Computed values

SevenNet-l3i5 (machine-learned potential) predicts that InAl5AsSb5 (P3m1) has a C44 of 15.34 GPa, a Hill-averaged Poisson ratio of 0.338, a Vickers hardness H_V from an empirical formula of 2.623 GPa, a longitudinal acoustic velocity (polycrystalline average) of 4.075 km/s, an aggregate shear-wave velocity V_S of 2.016 km/s and a Debye temperature derived from elastic moduli of 216.3 K.

MS-PBEl predicts that BaSrIn2P2 (P-3m1) (on the lattice of BaSrAg2P2) has an electronic density of states near the Fermi level (within about 0.2 eV) of 0.189 states/eV per atom.